DFT results

r²SCAN predicts that Ni4Sc3Ge2Si2 (space group Immm, no. 71) has a CIE L* of 77, a CIELAB a* of 0.00, a b* value of 3 and a chroma C* of 3. r²SCAN gives ZnRh2Zr3 (space group P4/mmm, no. 123) a CIE L* of 80, a CIELAB a* of -1, a b* value of 14 and a chroma C* of 14. r²SCAN gives PtCu2Zn (space group P4/mmm) a CIE L* of 84, a CIELAB a* of 1, a b* value of 7 and a chroma C* of 7. r²SCAN gives TiV4Mo5 (space group P4/mmm) a CIE L* of 82, a CIELAB a* of -2, a b* value of 3 and a chroma C* of 3.